Simulation summary

| Formula | Space group | Case | Functional | Result |
|---|---|---|---|---|
| Be4Si4SbAs7 | P1 | H interstitial | r2SCAN, against HSE06's band edges | donor energy level below the bottom of the conduction band 0.88 eV; acceptor ionisation energy (E_A − E_V) 0.41 eV; distance of the deepest charge transition level from the closer band edge 0.41 eV; E_f(H_i⁺, E_F = E_VBM) 1.54 eV |
| YSc2SbO7 | Cmcm | Cl substituting for O | r2SCAN, against HSE06's band edges | donor energy level below the bottom of the conduction band 1.64 eV; acceptor ionisation energy (E_A − E_V) 3.70 eV; distance of the deepest charge transition level from the closer band edge 1.64 eV |